First-principles data

Crystal & Symmetry & Functional & Valence-band separation E$_{v1}$ − E$_{v2}$ [eV] \\
\hline
NaSrPaO$_4$ & Imma & r²SCAN & 0.16 \\
Sr$_3$TbRhO$_6$ & R-3c & r²SCAN & 0.00 \\
CsSnSbF$_6$ & P3 & r²SCAN & 1.06 \\
RbSn2(PO4)3 & R-3 & r²SCAN & 0.00 \\
Ba$_6$BiP$_3$ & P2$_1$/m & r2SCAN+rVV10 & 0.06 \\
strontium hexahydroxozincate & P2$_1$/c & r²SCAN & 0.05 \\
LaNd$_3$Al$_4$O$_{12}$ & R32 & r²SCAN & 0.08 \\
NaTlIn$_2$Br$_4$ & P2/m & r2SCAN+rVV10 & 1.89 \\
CsCdBr$_2$F & P4/mmm & r2SCAN+rVV10 & 0.21 \\
C16H14Cu2I2S2 & P-1 & r2SCAN+rVV10 & 0.00 \\
ordered Ba$_3$As$_{1.5}$P$_{0.5}$ & P2$_1$/c & r2SCAN+rVV10 & 0.00 \\
TlCaBiO$_4$ & Imma & r²SCAN & 0.15 \\
C$_{10}$H$_{15}$As$_5$Cu$_2$FeI$_2$ & P-1 & r2SCAN+rVV10 & 0.07 \\
BiZrSbO$_6$ & P-31c & r²SCAN & 1.06 \\
Cs3CaHg2F9 & P-3m1 & r²SCAN & 0.00 \\
RbLi6BiO6 & R-3m, no. 166 & r²SCAN & 0.08 \\
Na$_2$SrCaCl$_6$ & R3 & r2SCAN+rVV10 & 0.00 \\
Cs$_2$Li$_2$SnCl$_6$ & C2/m & r2SCAN+rVV10 & 1.63 \\
zeolite SSZ-24 (silicon(IV) oxide) & - & r²SCAN & 0.00 \\
Rb2GeP2 & Ibam & r2SCAN+rVV10 & 0.49 \\
LaMg3Bi3 & R-3 & r2SCAN+rVV10 & 0.00 \\
SrLa$_2$Te$_4$ & Imma & r2SCAN+rVV10 & 0.00 \\
K3Ca2TaO6 & C2/m & r²SCAN & 0.00 \\
LaYF6 & P42/m & r²SCAN & 0.00 \\